Calculated properties

[r2SCAN meta-GGA] AsS2Y3 in Immm: energy of formation = -2.1 eV/atom
[r2SCAN meta-GGA] HfNi2Zn3 in P6/mmm: energy of formation = -0.3 eV/atom
[r2SCAN meta-GGA] CsCl-type MgYb: energy of formation = -0.1 eV/atom
[r2SCAN meta-GGA] Ir2Sr2Zn in Immm: energy of formation = -0.4 eV/atom
[r2SCAN meta-GGA] Hf3Fe8Zn in R3m: energy of formation = -0.2 eV/atom
[r2SCAN+rVV10] AcCe2Cs3Te6 in C2/m: energy of formation = -1.7 eV/atom
[r2SCAN+U] F6RbSrTi in Imma: energy of formation = -3.7 eV/atom
[r2SCAN meta-GGA] Ta2CrSi6 in C222: energy of formation = -0.3 eV/atom
[r2SCAN meta-GGA] BiOSc2 in P4/nmm: energy of formation = -2.0 eV/atom
[r2SCAN meta-GGA] Ba2Pd4Sn3 in Cmce: energy of formation = -0.7 eV/atom
[r2SCAN meta-GGA] Hf4SbAs2P in P-6m2: energy of formation = -1.1 eV/atom
[r2SCAN meta-GGA] Cu2Mg2Rh in R-3m: energy of formation = -0.2 eV/atom
[r2SCAN+rVV10] Br6K2Rb3Tl in C2/m: energy of formation = -1.8 eV/atom
[r2SCAN+rVV10] TlBaTaSe4 in P21/m: energy of formation = -1.2 eV/atom
[r2SCAN meta-GGA] Ba2EuO6Po in C2/m: energy of formation = -2.4 eV/atom
[r2SCAN meta-GGA] ScNi3As2 in C2/m: energy of formation = -0.7 eV/atom